crystal; space group; theory; real part of the relative permittivity at 633 nm; imaginary permittivity ε″ at 633 nm
MgPdPt; #194; r2SCAN; -2.9; 19
rock-salt ytterbium arsenide; -; r2SCAN; 1.4; 5.7
PtTe; #131; r2SCAN+rVV10; 22; 12
H5La2; #141; r2SCAN; 2.2; 3.4
CaPd3As; Imma; r2SCAN; -3.9; 18
CaLaPd; #14; r2SCAN; -5.5; 12
Cu3Ge4La2Zn; #115; r2SCAN; 4.2; 22
Ba2MgAg2; C2/m; r2SCAN; -8.9; 9.6
NiTe; R-3m; r2SCAN+rVV10; -11; 12
Al3Co2V; #123; r2SCAN; -0.14; 26
VNiGa2; P4/mmm; r2SCAN; 8.0; 20
GaTaY; #129; r2SCAN; -2.5; 19
NbCo2B2; P21/m; r2SCAN; 2.4; 27
CaCo2Si4Y; #38; r2SCAN; -0.30; 11
HgInNa; #187; r2SCAN; -19; 38
BiPdTe; #31; r2SCAN+rVV10; 0.27; 25
LaPd2Sc; #123; r2SCAN; -4.1; 15
Ca2RhPd; P4/mmm; r2SCAN; -9.5; 11
Ge6LaRh4; #121; r2SCAN; 15; 21
Ge2NbZr2; #127; r2SCAN; 3.6; 17
VMnFe4Si2; R-3m; r2SCAN; 23; 30
C14 Fe2Hf; -; r2SCAN; 3.4; 31
CrGaZn2; #123; r2SCAN; 12; 24
AlBa3O9Sb2; #164; r2SCAN; 3.2; 2.1